Calculated properties

1. F₄O₄UW, atomically thin sheet: r²SCAN (remark: doubtful: the cell and its end members may not have kept one structure) energy of mixing from UO2F2 and WO2F2 as such sheets 7.978 meV/atom